Relaxed structures from a DFT study of Ir on Si's site at the perfect screw dislocation in Si (Fd-3m)

They can include metastable forms and reference structures, such as a clean host or a free molecule. Learned potentials proposed many of the starting structures, and made any amorphous part.

The defect in the dipole's cell (IrSi575, charge +1, net moment 0.4 μB), relaxed in r2SCAN:
576
Lattice="20.3435 -18.8596 1.9249 19.8426 18.8596 -1.9245 0 0 15.3992" pbc="T T T"
Si 28.892 9.807 -0.954
Si 13.282 8.968 -0.693
Si 26.655 9.074 -0.73
Si 13.277 6.612 -0.626
Si 15.501 9.777 -0.556
Si 24.411 13.01 -0.577
Si 17.762 5.877 -0.461
Si 24.439 5.928 -0.525
Si 19.972 9.04 -0.495
Si 22.194 9.845 -0.535
Si 15.5 12.137 -0.529
Si 22.188 12.204 -0.487
Si 17.72 12.936 -0.45
Si 19.98 6.683 -0.448
Si 17.791 3.522 -0.317
Si 17.7 15.292 -0.322
Si 19.911 16.106 -0.299
Si 19.851 18.458 -0.052
Si 13.569 -0.454 0.049
Si 15.733 0.363 -0.026
Si 39.06 0.387 0.002
Si 5.597 0.441 0.077
Si 28.792 0.556 0.305
Si 24.649 -3.498 0.399
Si 13.502 -2.814 0.361
Si 32.227 2.746 0.443
Si 5.488 2.787 0.357
Si 34.501 3.482 0.359
Si 26.872 -2.688 0.543
Si 11.317 -3.705 0.644
Si 7.719 3.511 0.608
Si 11.305 -6.025 0.719
Si 7.711 5.886 0.703
Si 29.144 -6.665 0.837
Si 30.007 6.653 0.846
Si 30.017 9.017 0.923
Si 9.055 -6.691 1.043
Si 9.925 6.655 1.05
Si 9.925 9.02 0.969
Si 31.358 -5.892 1.179
Si 27.754 6.009 1.189
Si 12.16 9.766 1.188
Si 25.544 9.851 1.241
Si 31.344 -3.515 1.269
Si 12.204 2.678 1.35
Si 27.704 3.692 1.294
Si 14.408 5.845 1.345
Si 25.543 12.216 1.3
Si 6.764 -2.665 1.376
Si 16.63 6.646 1.439
Si 23.322 6.707 1.41
Si 16.624 9.004 1.385
Si 23.317 9.066 1.374
Si 18.845 9.807 1.429
Si 14.373 12.931 1.376
Si 4.545 -3.486 1.496
Si 33.566 -2.761 1.5
Si 14.424 3.486 1.494
Si 21.103 5.904 1.484
Si 18.837 12.163 1.469
Si 21.055 12.968 1.46
Si 10.285 -0.551 1.603
Si 18.918 2.736 1.64
Si 25.536 2.792 1.563
Si 21.13 3.546 1.621
Si 21.029 15.323 1.598
Si 33.449 -0.399 1.768
Si 23.334 -0.383 1.924
Si 2.197 0.418 1.901
Si 12.404 0.353 1.884
Si 18.987 0.384 1.908
Si 25.498 0.433 1.854
Si 35.689 0.369 1.892
Si 16.781 -0.432 1.956
Si 6.678 -0.339 2.025
Si 19.157 -16.12 2.176
Si 21.368 -15.305 2.199
Si 21.278 -3.54 2.211
Si 16.829 -2.787 2.188
Si 35.633 2.71 2.245
Si 21.348 -12.949 2.332
Si 19.087 -6.701 2.34
Si 14.617 -3.593 2.291
Si 23.488 -2.724 2.26
Si 4.362 3.576 2.282
Si 16.881 -12.219 2.37
Si 23.567 -12.146 2.408
Si 16.873 -9.862 2.424
Si 23.566 -9.787 2.441
Si 19.095 -9.057 2.381
Si 14.628 -5.951 2.421
Si 21.305 -5.894 2.351
Si 14.656 -13.02 2.46
Si 25.792 -6.624 2.515
Si 10.154 -2.775 2.511
Si 12.408 -9.104 2.621
Si 25.786 -8.98 2.579
Si 12.413 -6.752 2.629
Si 28.041 -3.491 2.585
Si 31.136 3.504 2.57
Si 28.028 -5.859 2.704
Si 8.815 2.869 2.654
Si 31.144 5.86 2.705
Si 28.8 0.565 2.823
Si 8.711 0.562 2.93
Si 28.89 9.824 2.903
Si 7.934 -5.87 3.034
Si 11.059 5.851 3.042
Si 32.506 -6.742 3.101
Si 28.896 2.874 3.108
Si 7.946 -3.5 3.153
Si 30.248 -2.766 3.222
Si 11.062 3.484 3.184
Si 13.283 6.637 3.23
Si 26.652 6.724 3.171
Si 13.276 9 3.162
Si 26.657 9.079 3.15
Si 24.432 5.935 3.338
Si 15.501 9.787 3.291
Si 22.19 9.838 3.312
Si 15.493 12.147 3.314
Si 24.407 13 3.262
Si 34.702 -3.565 3.42
Si 17.755 5.87 3.387
Si 19.974 6.677 3.399
Si 19.968 9.035 3.353
Si 22.186 12.197 3.36
Si 17.714 12.942 3.399
Si 36.92 -2.779 3.538
Si 3.395 -2.718 3.477
Si 15.565 2.698 3.475
Si 17.78 3.512 3.529
Si 24.437 3.58 3.482
Si 17.692 15.299 3.527
Si 22.234 2.768 3.576
Si 19.904 16.109 3.554
Si 26.768 -0.339 3.724
Si 3.244 -0.377 3.816
Si 36.869 -0.425 3.767
Si 15.605 0.355 3.832
Si 22.289 0.417 3.839
Si 32.492 0.369 3.841
Si 39.077 0.387 3.823
Si 19.833 18.46 3.818
Si 13.379 -0.461 3.931
Si 20.101 -0.402 3.862
Si 5.409 0.437 3.895
Si 22.496 -16.092 4.097
Si 18.016 -15.342 4.125
Si 17.951 -3.57 4.128
Si 20.161 -2.755 4.108
Si 30.379 -0.545 4.139
Si 24.637 -3.485 4.245
Si 13.489 -2.806 4.209
Si 5.476 2.796 4.207
Si 34.515 3.49 4.241
Si 18.005 -12.986 4.274
Si 24.689 -12.929 4.335
Si 20.226 -12.18 4.266
Si 20.22 -9.821 4.308
Si 15.754 -6.728 4.334
Si 22.438 -6.657 4.3
Si 17.972 -5.925 4.259
Si 13.536 -12.243 4.434
Si 15.755 -9.085 4.365
Si 22.442 -9.017 4.352
Si 24.66 -5.848 4.397
Si 26.856 -2.665 4.365
Si 32.294 2.686 4.388
Si 26.911 -12.147 4.507
Si 13.537 -9.89 4.501
Si 26.911 -9.792 4.519
Si 11.257 -3.531 4.457
Si 7.66 3.686 4.494
Si 11.265 -5.907 4.554
Si 7.67 6.005 4.568
Si 29.148 -6.682 4.692
Si 30.014 6.658 4.699
Si 29.14 -9.041 4.766
Si 9.929 9.027 4.821
Si 30.017 9.019 4.77
Si 9.049 -6.671 4.902
Si 9.922 6.669 4.896
Si 31.399 -6.018 5.015
Si 27.8 5.889 5.042
Si 31.411 -3.699 5.087
Si 12.158 9.778 5.066
Si 25.527 9.876 5.093
Si 6.773 -2.697 5.196
Si 12.215 2.648 5.228
Si 27.805 3.514 5.153
Si 14.408 5.833 5.193
Si 16.623 9.005 5.232
Si 23.309 9.07 5.227
Si 25.528 12.23 5.155
Si 14.382 12.912 5.241
Si 4.551 -3.502 5.334
Si 14.434 3.47 5.349
Si 21.093 5.909 5.336
Si 16.629 6.643 5.289
Si 23.31 6.712 5.265
Si 18.847 9.806 5.278
Si 18.84 12.165 5.315
Si 21.061 12.972 5.307
Si 33.596 -2.808 5.362
Si 25.576 2.788 5.398
Si 21.039 15.33 5.444
Si 8.691 0.532 5.451
Si 18.903 2.738 5.491
Si 21.111 3.553 5.476
Si 33.666 -0.451 5.666
Si 6.573 -0.373 5.729
Si 18.967 0.385 5.736
Si 25.688 0.442 5.67
Si 16.778 -0.434 5.76
Si 23.463 -0.372 5.766
Si 2.197 0.415 5.798
Si 35.83 0.362 5.755
Si 12.301 0.322 5.878
Si 19.158 -16.122 6.012
Si 21.372 -15.313 6.039
Si 16.823 -2.786 6.029
Si 14.613 -3.595 6.136
Si 21.29 -3.529 6.065
Si 23.506 -2.715 6.118
Si 35.678 2.702 6.092
Si 4.36 3.574 6.136
Si 21.354 -12.956 6.179
Si 16.882 -12.212 6.224
Si 19.099 -9.051 6.235
Si 19.093 -6.693 6.193
Si 21.313 -5.886 6.204
Si 14.66 -13.013 6.322
Si 23.573 -12.154 6.257
Si 16.877 -9.854 6.277
Si 23.566 -9.796 6.29
Si 14.63 -5.95 6.262
Si 12.407 -9.091 6.446
Si 25.792 -9.013 6.422
Si 12.406 -6.734 6.433
Si 25.787 -6.65 6.358
Si 28.01 -3.499 6.406
Si 8.822 2.755 6.361
Si 31.122 3.485 6.434
Si 28.011 -5.866 6.546
Si 10.164 -2.885 6.503
Si 31.136 5.852 6.559
Si 30.363 -0.577 6.657
Si 10.266 -0.579 6.781
Si 28.89 9.815 6.751
Si 7.917 -5.864 6.894
Si 30.258 -2.884 6.929
Si 11.041 5.846 6.885
Si 32.503 -6.728 7
Si 7.916 -3.499 7.032
Si 11.029 3.478 7.006
Si 26.652 6.728 6.968
Si 13.282 8.967 7.008
Si 26.654 9.077 6.97
Si 28.919 2.762 7.092
Si 13.277 6.611 7.075
Si 15.502 9.773 7.144
Si 24.41 13.012 7.124
Si 17.761 5.879 7.24
Si 24.438 5.929 7.175
Si 19.971 9.042 7.207
Si 22.192 9.846 7.167
Si 15.502 12.131 7.172
Si 22.187 12.206 7.214
Si 17.721 12.933 7.25
Si 34.712 -3.596 7.284
Si 3.414 -2.719 7.319
Si 15.582 2.707 7.338
Si 24.453 3.573 7.318
Si 19.979 6.684 7.255
Si 36.921 -2.787 7.4
Si 22.241 2.769 7.413
Si 17.792 3.524 7.389
Si 17.701 15.289 7.378
Si 19.912 16.104 7.401
Si 32.404 0.321 7.541
Si 22.289 0.414 7.643
Si 19.854 18.457 7.648
Si 13.569 -0.453 7.75
Si 3.372 -0.375 7.674
Si 20.082 -0.401 7.689
Si 26.67 -0.368 7.713
Si 36.88 -0.437 7.666
Si 15.734 0.364 7.675
Si 39.067 0.385 7.698
Si 5.597 0.44 7.777
Si 22.491 -16.09 7.952
Si 18.044 -15.338 7.974
Si 17.943 -3.564 7.975
Si 20.154 -2.753 7.954
Si 28.79 0.537 7.991
Si 18.014 -12.984 8.122
Si 20.232 -12.179 8.111
Si 17.965 -5.921 8.109
Si 24.647 -3.501 8.098
Si 13.503 -2.812 8.061
Si 5.487 2.785 8.055
Si 34.534 3.47 8.074
Si 24.69 -12.929 8.194
Si 20.224 -9.822 8.157
Si 15.751 -9.083 8.217
Si 22.444 -9.019 8.2
Si 15.746 -6.725 8.185
Si 22.439 -6.661 8.15
Si 24.661 -5.86 8.244
Si 26.868 -2.693 8.241
Si 32.319 2.642 8.195
Si 13.526 -12.231 8.288
Si 11.317 -3.703 8.344
Si 7.718 3.51 8.307
Si 26.905 -12.128 8.405
Si 13.523 -9.867 8.35
Si 26.908 -9.777 8.396
Si 11.306 -6.023 8.419
Si 7.71 5.885 8.403
Si 29.144 -6.669 8.537
Si 29.143 -9.033 8.617
Si 30.02 6.665 8.555
Si 30.023 9.024 8.625
Si 9.054 -6.686 8.745
Si 9.925 9.018 8.669
Si 9.924 6.654 8.75
Si 31.36 -5.903 8.879
Si 27.767 6.006 8.876
Si 12.16 9.763 8.89
Si 25.545 9.851 8.943
Si 31.354 -3.53 8.972
Si 27.764 3.688 8.966
Si 14.407 5.845 9.046
Si 25.543 12.215 9
Si 6.764 -2.667 9.077
Si 12.203 2.677 9.051
Si 16.629 6.647 9.141
Si 23.325 6.706 9.113
Si 16.623 9.005 9.087
Si 23.318 9.065 9.075
Si 18.844 9.807 9.131
Si 14.379 12.913 9.085
Si 4.544 -3.485 9.197
Si 33.589 -2.813 9.208
Si 25.579 2.797 9.246
Si 14.423 3.486 9.196
Si 21.105 5.904 9.186
Si 18.836 12.164 9.171
Si 21.054 12.969 9.161
Si 10.285 -0.552 9.303
Si 18.924 2.738 9.347
Si 21.14 3.547 9.332
Si 21.028 15.324 9.301
Si 33.488 -0.474 9.476
Si 23.341 -0.379 9.623
Si 2.199 0.416 9.601
Si 12.403 0.353 9.584
Si 18.99 0.386 9.61
Si 25.507 0.437 9.55
Si 35.709 0.352 9.59
Si 16.782 -0.43 9.658
Si 6.677 -0.341 9.726
Si 19.171 -16.122 9.865
Si 21.378 -15.305 9.893
Si 21.28 -3.538 9.91
Si 16.831 -2.785 9.889
Si 35.687 2.695 9.931
Si 21.349 -12.949 10.031
Si 19.089 -6.699 10.04
Si 14.619 -3.59 9.992
Si 23.491 -2.722 9.959
Si 4.363 3.575 9.982
Si 16.882 -12.221 10.071
Si 23.567 -12.146 10.107
Si 16.876 -9.862 10.124
Si 23.567 -9.787 10.141
Si 19.097 -9.057 10.082
Si 14.631 -5.945 10.122
Si 21.307 -5.893 10.051
Si 14.659 -13.027 10.162
Si 25.792 -6.625 10.214
Si 10.154 -2.776 10.212
Si 12.414 -9.093 10.324
Si 25.786 -8.981 10.279
Si 12.416 -6.745 10.331
Si 28.044 -3.491 10.281
Si 31.187 3.47 10.255
Si 28.029 -5.859 10.402
Si 8.812 2.868 10.354
Si 31.157 5.833 10.401
Si 28.811 0.568 10.512
Si 8.71 0.562 10.63
Si 28.899 9.81 10.612
Si 7.936 -5.874 10.739
Si 11.057 5.85 10.742
Si 32.506 -6.746 10.804
Si 28.938 2.873 10.797
Si 26.663 9.074 10.846
Si 7.946 -3.502 10.856
Si 30.253 -2.766 10.915
Si 11.059 3.484 10.884
Si 13.281 6.636 10.931
Si 26.665 6.719 10.862
Si 13.275 8.999 10.864
Si 24.445 5.932 11.035
Si 15.501 9.784 10.997
Si 22.19 9.838 11.013
Si 15.494 12.142 11.025
Si 24.407 12.999 10.963
Si 34.711 -3.591 11.134
Si 17.756 5.87 11.088
Si 19.975 6.676 11.099
Si 19.969 9.034 11.053
Si 22.186 12.196 11.06
Si 17.714 12.942 11.102
Si 36.924 -2.786 11.242
Si 3.394 -2.717 11.178
Si 15.564 2.698 11.176
Si 17.78 3.512 11.23
Si 24.491 3.577 11.184
Si 17.692 15.299 11.234
Si 22.27 2.77 11.28
Si 19.903 16.109 11.258
Si 26.779 -0.337 11.419
Si 3.242 -0.377 11.518
Si 36.878 -0.432 11.472
Si 15.604 0.355 11.533
Si 22.298 0.418 11.539
Si 32.524 0.356 11.506
Si 39.084 0.384 11.525
Si 19.832 18.46 11.524
Si 13.379 -0.461 11.632
Si 20.106 -0.4 11.563
Si 5.407 0.436 11.596
Si 22.497 -16.093 11.797
Si 18.052 -15.345 11.821
Si 17.953 -3.569 11.828
Si 20.165 -2.753 11.808
Si 30.4 -0.542 11.816
Si 24.64 -3.484 11.943
Si 13.488 -2.806 11.91
Si 5.474 2.796 11.908
Si 34.562 3.48 11.907
Si 18.008 -12.989 11.974
Si 24.688 -12.93 12.034
Si 20.228 -12.18 11.966
Si 20.221 -9.821 12.009
Si 15.755 -6.728 12.034
Si 22.439 -6.656 12
Si 17.973 -5.925 11.959
Si 13.54 -12.247 12.135
Si 15.757 -9.086 12.066
Si 22.443 -9.016 12.052
Si 24.662 -5.847 12.096
Si 26.859 -2.664 12.061
Si 32.361 2.666 12.075
Si 26.91 -12.147 12.207
Si 13.539 -9.894 12.202
Si 26.911 -9.792 12.219
Si 11.257 -3.532 12.159
Si 7.658 3.686 12.194
Si 11.266 -5.908 12.257
Si 7.67 6.006 12.268
Si 29.147 -6.681 12.391
Si 30.036 6.612 12.413
Si 29.14 -9.04 12.466
Si 9.929 9.028 12.521
Si 30.03 8.989 12.479
Si 9.053 -6.681 12.607
Si 9.921 6.67 12.595
Si 31.398 -6.014 12.715
Si 27.805 5.896 12.739
Si 31.407 -3.694 12.787
Si 12.157 9.781 12.766
Si 25.531 9.872 12.789
Si 6.773 -2.697 12.897
Si 12.213 2.648 12.927
Si 27.897 3.535 12.862
Si 14.407 5.833 12.892
Si 16.624 9.002 12.934
Si 23.312 9.067 12.924
Si 25.53 12.226 12.853
Si 14.377 12.924 12.946
Si 4.551 -3.503 13.035
Si 14.432 3.469 13.048
Si 21.098 5.907 13.033
Si 16.629 6.642 12.99
Si 23.316 6.708 12.961
Si 18.847 9.806 12.978
Si 18.841 12.165 13.016
Si 21.061 12.972 13.008
Si 33.593 -2.807 13.059
Si 25.641 2.789 13.113
Si 21.039 15.33 13.145
Si 8.691 0.532 13.151
Si 18.91 2.737 13.187
Si 21.123 3.551 13.169
Si 6.572 -0.372 13.43
Si 33.665 -0.446 13.357
Si 18.968 0.383 13.434
Si 25.704 0.443 13.371
Si 16.779 -0.436 13.46
Si 23.473 -0.367 13.466
Si 2.196 0.415 13.501
Si 35.83 0.363 13.453
Si 12.3 0.323 13.578
Si 19.168 -16.125 13.718
Si 21.379 -15.314 13.744
Si 16.823 -2.788 13.729
Si 14.613 -3.598 13.836
Si 21.293 -3.527 13.765
Si 23.511 -2.712 13.817
Si 35.675 2.703 13.789
Si 4.359 3.575 13.839
Si 21.354 -12.957 13.879
Si 16.88 -12.216 13.924
Si 19.098 -9.052 13.935
Si 19.093 -6.694 13.894
Si 21.313 -5.885 13.904
Si 14.66 -13.03 14.021
Si 23.573 -12.154 13.957
Si 16.876 -9.859 13.977
Si 23.566 -9.797 13.99
Si 14.629 -5.955 13.963
Ir 31.076 3.378 14.032
Si 12.408 -9.1 14.147
Si 25.792 -9.013 14.123
Si 12.407 -6.741 14.135
Si 25.786 -6.651 14.058
Si 28.006 -3.498 14.104
Si 8.822 2.755 14.061
Si 28.009 -5.864 14.245
Si 10.163 -2.885 14.204
Si 30.34 -0.569 14.338
Si 31.101 5.687 14.28
Si 10.266 -0.579 14.48
Si 7.918 -5.867 14.593
Si 30.248 -2.873 14.625
Si 11.041 5.846 14.584
Si 32.5 -6.723 14.7
Si 7.916 -3.5 14.732
Si 11.029 3.478 14.705
Si 26.653 6.726 14.668
Si 28.956 2.821 14.881
Si 34.702 -3.578 14.99
Si 3.414 -2.719 15.019
Si 15.581 2.706 15.034
Si 24.463 3.571 15.009
Si 36.916 -2.78 15.103
Si 22.247 2.767 15.106
Si 32.366 0.37 15.177
Si 22.289 0.412 15.34
Si 3.372 -0.375 15.375
Si 20.082 -0.404 15.387
Si 26.675 -0.36 15.419
Si 36.87 -0.43 15.37
Si 22.49 -16.09 15.659
Si 18.043 -15.34 15.678
Si 17.94 -3.57 15.674
Si 20.152 -2.757 15.652
Si 18.013 -12.985 15.822
Si 20.231 -12.179 15.811
Si 22.44 -6.659 15.85
Si 17.959 -5.93 15.808
Si 24.69 -12.928 15.894
Si 20.224 -9.822 15.857
Si 15.736 -9.105 15.917
Si 22.445 -9.018 15.899
Si 15.737 -6.74 15.885
Si 24.662 -5.858 15.944
Si 13.488 -12.291 15.985
Si 13.503 -9.906 16.05
Si 26.905 -12.126 16.105
Si 26.909 -9.775 16.096
Si 29.144 -9.029 16.317
